Calculated properties

compound  system  functional  thermoelectric power at 900 K and a carrier density of 1e+18 cm⁻³ [uV/K]  thermoelectric power at 900 K and a carrier density of 1e+19 cm⁻³ [uV/K]  thermoelectric power at 900 K and a carrier density of 1e+20 cm⁻³ [uV/K]  thermoelectric power at 900 K and a carrier density of 1e+21 cm⁻³ [uV/K]
baddeleyite-type niobium oxynitride  hole-type charge carriers  HSE06 + spin-orbit coupling  816  618  420  232